Mn diffusion along the Σ3 (112)[1-10] symmetric tilt grain boundary in bcc Mo by RPBE (remark: the same calculation in r2SCAN missed its lab check) => energy of the substitutional Mn above the most stable state of Mn there 0.00 eV, energy of the pair of substitutional Mn and a vacancy on Mo sites above the most stable state of Mn there 2.41 eV, energy of the Mn interstitial or interstitialcy above the most stable state of Mn there 3.02 eV
Mn diffusion along the coincident-site Rh(111)/SiO₂(0001) heterointerface (O-terminated α-quartz SiO₂), 13:4 coincidence cell, rotation angle 13.9°, SiO₂ strained by -1.5% and -1.5% by r²SCAN (remark: this method missed its lab check; an idealized interface) => energy of the substitutional Mn above the most stable state of Mn there 0.00 eV
manganese grain-boundary diffusion along the CSL Σ5 (310)[001] symmetric tilt boundary in face-centred cubic rhodium by RPBE (remark: the same calculation in r2SCAN missed its lab check) => energy of the substitutional Mn above the most stable state of Mn there 0.00 eV, energy of the pair of substitutional Mn and a vacancy on Rh sites above the most stable state of Mn there 1.19 eV, energy of the Mn interstitial or interstitialcy above the most stable state of Mn there 0.59 eV